Calculated properties

Calculations on Ti4TaAl5 (P4/mmm, No. 123) with EAM (force field) (remark: doubtful: it relaxed to a cell whose proportions differ from the given one's by over 8%) yield a volume of 17.5 Å³/atom.